DFT results

Task: estimate the PBEsol result for a sheet of SnGeSeTe (Pmc21, #26) (number of layers: 3) (remark: doubtful).
Answer: ionization potential (IP) 4.31 eV

Q: What does LDA give for a sheet of r-boron nitride (R3m, #160) (number of layers: 2) (remark: doubtful)?
A: The ionization potential (IP) is 5.99 eV.